{"compound": "Si(001)–SiO2 interface model 4", "system": "Si atom (bonded to 4 O at 1.60 to 1.63 Å; 3.0 Å from the defect's centre; 5.7 Å into the amorphous SiO2 from the interface) at a Si dangling bond (backed by three O) (charge 0; spin moment 1 μB; 3.3 Å into the amorphous SiO2 from the interface) in a stack", "method": "HSE06 ΔSCF", "remark": "atoms' shifts narrowly missed their lab check; one small model of the interface; the mean of any spin-split line; the frozen core made Si's shifts 12% too large in test molecules; includes this model's interface dipole", "Si 2p XPS chemical shift from the mean binding energy inside the defect-free silicon [eV]": 3.76}
{"compound": "SiO2/strained-Si0.75Ge0.25(001) (in-plane lattice constant of Si)", "system": "Si atom (bonded to 1 H at 1.54 Å and 3 Si at 2.35 to 2.37 Å; bonded to the added H; 1.5 Å into the Si0.75Ge0.25 from the interface) at interstitial H (charge -1; 0.5 Å into the Si0.75Ge0.25 from the interface) in a stack", "method": "r2SCAN ΔSCF on HSE06 geometries", "remark": "atoms' shifts narrowly missed their lab check; one small model of the interface; the alloy is an ordered stand-in; the frozen core made Si's shifts 12% too large in test molecules", "ΔBE(Si 2p) vs. the interior average of defect-free Si0.75Ge0.25 [eV]": -0.50}
{"compound": "slab of GaN with SiO2-covered polar faces", "system": "Si atom (bonded to 4 O at 1.59 to 1.83 Å; 3.2 Å from the defect's centre; 3.9 Å into the amorphous SiO2 from the interface at the Ga face (0001) of GaN) at an O vacancy (charge +2; 3.6 Å into the amorphous SiO2 from the interface at the Ga face (0001) of GaN) in a stack", "method": "PBEsol ΔSCF on HSE06 geometries", "remark": "atoms' shifts narrowly missed their lab check; one small model of the interface; atoms move off their sites; the frozen core made Si's shifts 12% too large in test molecules", "ΔEB(Si 2p) referenced to the average line position inside the a-SiO2 layer without the defect [eV]": 1.92, "initial-state contribution to the Si 2p core-level shift relative to the mean line position inside defect-free amorphous SiO2 [eV]": 2.13, "total minus initial-state Si 2p BE shift, both measured from the mean line inside the amorphous SiO2 with the defect absent [eV]": -0.21}
{"compound": "Al-doped HfO2/SiO2 gate stack on Si(001)", "system": "Si atom (bonded to 4 O at 1.60 to 1.62 Å; 1.7 Å into the amorphous SiO2 from the Si/SiO2 interface at the channel's upper face) in a stack", "method": "PBEsol ΔSCF on HSE06 geometries", "remark": "atoms' shifts narrowly missed their lab check; one small model of the interface; the frozen core made Si's shifts 12% too large in test molecules; includes this model's interface dipole", "Si 2p chemical shift from the average binding energy in the bulk-like region of the elemental Si [eV]": 3.30, "initial-state Si 2p core-level shift with respect to the average line position in the Si interior [eV]": 1.37, "final-state part of the Si 2p CLS (vs. Si interior mean) [eV]": 1.93}